First-principles data

gaseous O2, name: oxygen / ωB97X-D3(BJ) / O-O distance: 1.197 Å
gaseous O3 / PBE0-D3(BJ) / O-O distance: 1.26 Å